crystal & space group & case & expt. & theory & remark & result \\
\hline
orthorhombic Mn$_2$FeNi$_9$ & Cmmm & (001) biaxial strain, ε$_∥$ = +2%, ε$_⊥$ = 0 & - & PBEsol & - & net magnetic moment μ 1.25 μ_B/atom \\
tetragonal RhPtAl$_2$ & P4/mmm & -2.25% (001) biaxial strain & - & PET-MAD-S 1.6 (machine-learned potential) & - & elastic strain energy 4.518 meV/atom; mean in-plane stress σ$_∥$ (positive = tensile) -0.369 GPa \\
monoclinic InGaO$_3$ & Cm & uniaxial [010] strain of -1.2% & - & PBE & - & hole conductivity effective mass (directional harmonic mean) 3.994 m₀; elastic strain energy 1.030 meV/atom; σ$_{uniaxial}$ (tensile > 0) -2.205 GPa \\
zinc-blende GaN & F$\bar{4}$3m & uniaxial [111] strain of +1.5% & - & Stillinger-Weber (force field) & - & elastic strain energy 2.477 meV/atom; σ$_{uniaxial}$ (tensile > 0) 4.634 GPa \\
orthorhombic CrO$_3$ & Ama2 & +0.8% (010) biaxial strain & unstrained CrO3 (Ama2): optical gap 2.0 eV (crystalline) & PBE+D3(BJ) & - & calculated smallest direct gap 2.015 eV \\
orthorhombic WMo$_3$Se$_4$Te$_4$ & Imm2 & - & - & rVV10 & - & CBM effective mass 0.56 m₀ \\
cubic Ti$_6$IrAu & Pm$\bar{3}$ & uniaxial [001] strain of +1.5% & - & PBE & - & calculated band-gap energy 0.00 eV \\
hexagonal AgH & P6$_3$mc & - & - & PBEsol & - & min. optical phonon freq. at Γ (imag. as negative) 56.34 cm-1 \\
orthorhombic Ti$_3$Co$_2$NiSi$_3$ & Amm2 & - & - & PBE & - & DOS within ~0.2 eV of E$_F$ 0.743 states/eV per atom \\
monoclinic TiSi$_2$O$_6$ & C2 & - & - & r²SCAN+D3(BJ) & - & calculated band-gap energy 4.87 eV \\
tetragonal PbPt$_2$S$_2$Te & P$\bar{4}$m2 & +0.8% (100) biaxial strain & - & PBE & - & elastic strain energy 1.036 meV/atom; mean in-plane stress σ$_∥$ (positive = tensile) 0.866 GPa \\
Mn2Ni4MgGa & R-3m & - & - & MACE-MPA-0 (machine-learned potential) & - & volume per atom 12.7 Å³/atom \\
GaNbS$_2$Se$_2$ & - & 2D sheet & - & HSE06@PBE & doubtful & ionization potential (IP) 5.83 eV \\
tetragonal MoIrO$_6$ & P4/mmm & pressure: 5 GPa & - & PBE & - & volume per atom 13.4 Å³/atom \\
cubic BaCaTiZrO$_6$ & F$\bar{4}$3m & fixed SrCaTiZrO$_6$ cell & - & TPSS & - & CBM effective mass 0.60 m₀ \\
Cd2SSe & P-4m2 & - & - & PET-OMAD-S (machine-learned potential) & - & G$_{Hill}$ 15.04 GPa; isotropic Young's modulus in the Voigt–Reuss–Hill (VRH) scheme 41.35 GPa; c$_{11}$ 81.69 GPa; c$_{12}$ 34.46 GPa; c$_{13}$ 49.13 GPa; c$_{33}$ 66.32 GPa \\
tetragonal BaSrZrTiO$_6$ & P4$_2$/mmc & - & - & AM05 & doubtful: it includes the strain energy of another functional's geometry & energy per atom referenced to the F$\bar{4}$3m atomic arrangement -1.756 meV/atom \\
Pt$_4$Tl$_2$Bi$_3$I$_3$ & - & 2D sheet & - & vdW-DF-cx & doubtful & ionization potential (IP) 4.93 eV \\
GeSc$_2$Te$_4$ & - & 2D sheet & - & PW91 & - & electron affinity (EA) 4.53 eV \\
monoclinic Bi$_2$Sb$_2$SeTe$_5$ & Cm & - & - & PBE+D3(BJ) & - & unit cell dimension a 15.28 Å; b lattice parameter 4.247 Å; lattice parameter c 9.574 Å; crystal density 7.392 g/cc; average nearest-neighbor distance 2.905 Å; conventional unit-cell parameter β 94.45 degrees \\
Sc4IrPtGa2 & R-3m & +0.8% biaxial strain in the (0001) plane & - & PBEsol & - & unit cell dimension a 4.658 Å; lattice parameter c 22.50 Å; crystal density 8.323 g/cc; average nearest-neighbor distance 2.796 Å; shortest Sc–X distance (X in the first shell) 2.784 Å; distance from scandium to the furthest atom in its first coordination sphere 2.858 Å \\
trigonal BaMg$_2$Bi$_2$ & P$\bar{3}$m1 & - & - & LDA & - & c$_{33}$ 65.74 GPa; c$_{44}$ 28.79 GPa; polycrystalline Poisson's ratio ν (Hill average) 0.243; longitudinal sound velocity v$_l$ (polycrystalline) 3.442 km s⁻¹; v$_t$ (polycrystal) 2.005 km s⁻¹; Debye temperature Θ$_D$ from the average sound velocity 207.3 K \\
cubic Sc$_3$InN$_4$ & Pm$\bar{3}$m & fixed Sc$_3$TiN$_4$ cell & - & PET-MAD-S 1.6 (machine-learned potential) & without LO-TO splitting & highest phonon wavenumber at q = 0 (without LO–TO splitting) 593 cm-1 \\
trigonal HgSe & P3$_1$21 & fixed HgS cell & - & PBEsol & - & average nearest-neighbor distance 2.737 Å; ⟨d⟩ from the Se site to its 6 NNs 2.737 Å \\